DFT results

Within DFT-PBEsol, Cu3GaS4 (space group I-42m) is found to have an electron-phonon resistivity at 300 K of 25.4 μΩ cm. Within DFT-PBEsol, ZnSnPAs (space group R3m) is found to have a lowest ω_opt(Γ) (< 0 if imaginary) of 52.63 cm-1.